First-principles data

HSE06 run on HfSSe, free-standing 2D crystal, uniaxially strained by +0.8% along a shortest lattice vector finished: calculated lowest direct bandgap = 1.549 eV
MACE-MPA-0 (machine-learned potential) run on In₂TaVO₈ (Amm2), -2.4% strain applied along the [010] axis finished: strain energy per atom = 3.081 meV per atom, uniaxial stress (+ tensile, − compressive) = -2.682 GPa
PBEsol run on VLiI₂F (P2/m) finished: ρ_calc = 4.685 g/cm3, avg. NN distance rNN = 2.504 Å, lattice constant a = 4.017 Å, cell parameter along the b axis = 3.841 Å, unit cell dimension c = 7.816 Å, β (conventional cell) = 103.7 °
Stillinger-Weber (force field) run on Zn8S5Se3 (P3m1), -2% biaxial strain in the (0001) plane finished: strain energy per atom = 7.296 meV per atom, mean in-plane stress σ∥ (positive = tensile) = -2.955 GPa
PBEsol run on ScTaNb2Mn2 (Imm2), at 5 GPa finished: atomic volume = 15.5 Å^3/atom
PBE run on Pb₂ZrTiO₆ (Pmm2), under biaxial strain of +3.6% in the (001) plane finished: atomic volume = 14.5 Å^3/atom
PBE run on 2H-CuInO2 (P63/mmc), at 8 GPa finished: ρ_calc = 6.563 g/cm3, avg. NN distance rNN = 1.910 Å, d_min(Cu–any atom) = 1.825 Å
r2SCAN run on Sr₃MnIrO₆ (R3̄c) finished: largest local magnetic moment (spin contribution) = 4.320 μB
PBE run on MgPb (Pmma), under biaxial strain of +1.5% in the (001) plane finished: atomic volume = 27.4 Å^3/atom
revTPSS run on CuInS2 (R-3m) (remark: doubtful) finished: DOS near EF (about ±0.2 eV) = 0.301 states/eV per atom
PBEsol run on BaCaZr₂O₆ (I4̄2m) finished: E_form = -3.34 eV/atom
PBE run on YCu₆Al₆ (Immm) finished: ρ_calc = 5.493 g/cm3, avg. NN distance rNN = 2.603 Å, lattice constant a = 5.072 Å, cell parameter along the b axis = 8.613 Å, unit cell dimension c = 8.747 Å, average Y-site bond length (20 nearest neighbors) = 3.193 Å